formula; space group; system; theory; remark; result; observed
Sc2In4O9; P-3c1; (01-12) surface; the study of adsorption in HSE06+D4 (starting from r2SCAN's structures); -; HSE06-D4 Ead of F 1.117 eV; -
orthorhombic PtTe₅V; Cmcm, orthorhombic; treated as non-magnetic; r2SCAN+rVV10; -; atomic volume 26.8 A^3/atom; -
orthorhombic Cd₂SeTe₂Zn; Cmc2₁, orthorhombic; -; r2SCAN meta-GGA; -; net magnetization 0.00 μB/atom; -
monoclinic KSTl; P2₁/m, monoclinic; -; r2SCAN+rVV10; -; calculated direct gap Eg^dir 2.05 eV; -
Na3La2(BO3)3; Amm2; (011) surface; r2SCAN meta-GGA; -; specific surface energy 0.71 J/m2; -
orthorhombic potassium tungstate; Pnma, orthorhombic; (011)-oriented surface; r2SCAN+rVV10; -; specific surface energy 0.41 J/m2; -
calcium metagermanate wollastonite; -; Ge-site Si (Si_{Ge}); the study of a defect (r2SCAN, against HSE06's band edges); -; defect formation energy for a midgap Fermi level, minimized over the allowed atomic chemical potentials -0.20 eV; -
monoclinic AgGaSeTe; Cc, monoclinic; -; r2SCAN+rVV10; -; atomic volume 27.2 A^3/atom; -
Mg3Al9O15N; Pm; -; HSE06 hybrid DFT; -; calculated electronic band gap 5.83 eV; -
tetragonal germanium ditelluride; I-42d, tetragonal; -; HSE06 hybrid DFT; -; "calculated direct gap Eg^dir 1.59 eV; calculated band gap in the presence of spin-orbit coupling 0.58 eV"; GeTe2 (cubic): optical gap = 0.7 eV (film, annealed at 200 °C, crystallised, some Te-Te bonds, Tauc plot)
monoclinic LiMoO₆V; P2₁/m, monoclinic; (001)-oriented surface, slab: large; the study of adsorption in HSE06 (starting from r2SCAN's structures); -; OH adsorption energy (HSE06) 2.86 eV; -
monoclinic Hf₂S₃; C2/m, monoclinic; -; r2SCAN meta-GGA; -; "elongation of the Wulff shape 1; ECS flatness 1.12; relative area of the most exposed facet family in the Wulff construction 54 %; average surface energy γ_avg of the Wulff particle 0.613 J/m2; E_form (5 nm NP) -1.653 eV per atom; particle sphericity from the Wulff construction 0.85"; -
tetragonal AlCuHg₂S₄; I-4, tetragonal; -; an optimally tuned hybrid (PBE-based); -; "SR exact-exchange weight from optimal tuning 26.6 %; spread of the Wannier function used for tuning 0.67 Å²"; -
monoclinic CuPrS₂; P2₁/c, monoclinic; -; a search for surface states (r2SCAN+rVV10); "may differ on a face or cut of like energy; 4f levels left out"; surface band gap (semilocal DFT) 1.29 eV; -
Be2SnSiAs4; I-4; (211) surface; r2SCAN+rVV10; may be polar; specific surface energy 1.14 J/m2; -
rhombohedral AgSe₃Y₄; R-3m, rhombohedral; -; r2SCAN meta-GGA; -; net magnetization 0.00 μB/atom; -
hexagonal LaPd₃Pt₂; P6/mmm, hexagonal; (11-21)-oriented surface; r2SCAN meta-GGA; -; workfunction 4.33 eV; -
SrCa5O6; P-3m1; (10-14) surface; r2SCAN meta-GGA; -; specific surface energy 0.73 J/m2; -
rhombohedral Ca₂Zn₇; R-3m, rhombohedral; (10-11)-oriented surface; r2SCAN meta-GGA; -; specific surface energy 0.96 J/m2; -
chalcopyrite copper aluminum ditelluride; -; -; HSE06 hybrid DFT; -; calculated electronic band gap 2.20 eV; band gap = 2.06 eV (chalcopyrite, 300 K)
orthorhombic BaCuSe₃Y; Cmcm, orthorhombic; (130)-oriented surface; RPBE; on (130), C next to Cu, O to Ba and Se; "RPBE activation energy for CO₂* dissociation 2.76 eV; RPBE dissociative adsorption energy of CO₂ (adjacent fragments) 2.23 eV; ETS for CO₂ dissociation in RPBE 2.60 eV"; -
sarcopside-type Ni3(PO4)2; P21/c; -; r2SCAN+U; -; bulk modulus B0 113 GPa; -
monoclinic RhSi₂Y₂; C2/m, monoclinic; -; r2SCAN meta-GGA; -; "G 72 GPa; Young's modulus E 177 GPa"; -
orthorhombic HoIrNi; Imma, orthorhombic; -; r2SCAN meta-GGA; -; E_form -0.74 eV per atom; -
hexagonal Ga₃Hf₃Nb₂; P6₃/mcm, hexagonal; -; r2SCAN, quasi-harmonic to first order; -; "r2SCAN-calculated average linear thermal expansivity at room temperature 7.4 10⁻⁶/K; r2SCAN average linear TEC in the range 300–1000 K 7.7 10⁻⁶/K; Grüneisen γ (300 K, r²SCAN) 1.48; thermal pressure coefficient αK_T at room temperature calculated with r²SCAN 3.19 MPa/K; r2SCAN a-axis CTE at room temperature 7.9 10⁻⁶/K; linear thermal expansion coefficient along the b axis at room temperature (r2SCAN) 7.9 10⁻⁶/K"; -
tetragonal Cu₁₁LiNb₄Te₁₆; I-42m, tetragonal; -; HSEsol; -; net magnetization 0.00 μB/atom; -
triclinic ordered Na₀.₀₆₂₅Li₀.₉₃₇₅TaO₃; P-1, triclinic; -; r2SCANh; -; "calculated band gap in the presence of spin-orbit coupling 4.70 eV; density 7.04 g cm⁻³; E_compound − E_competing phases 107 meV per atom"; -
orthorhombic ordered Sn₀.₁₂₅Ge₀.₈₇₅O₂; Pmmm, orthorhombic; -; HSE06 hybrid DFT; -; net magnetization 0.00 μB/atom; -
AgCuIn2Te2Se2; C2; interstitial Cl; the study of a defect (r2SCAN+rVV10, against HSE06's band edges); -; "defect formation energy for a midgap Fermi level, minimized over the allowed atomic chemical potentials 1.72 eV; interstitial formation energy at mid-gap (elemental reference) 0.16 eV"; -
cubic MgO₄Pd₃; Pm-3n, cubic; -; r2SCAN meta-GGA; -; atomic volume 11.5 A^3/atom; -
tetragonal Ga₂NiRu; P4/mmm, tetragonal; -; r2SCAN meta-GGA; -; "density 9.73 g cm⁻³; E_compound − E_competing phases 10 meV per atom; cohesive energy per atom 4.55 eV per atom; DOS at the Fermi level 0.34 per eV per atom"; -
tetragonal Fe₂Ge₂Y; I4/mmm, tetragonal; (001)-oriented surface; r2SCAN meta-GGA; on the Y side of (001), O next to Y, H to Ge and Y; "energy barrier for H₂O dissociation from the molecularly adsorbed state (r²SCAN) 0.30 eV; DFT-r2SCAN transition-state energy for bond cleavage in H₂O -0.47 eV"; -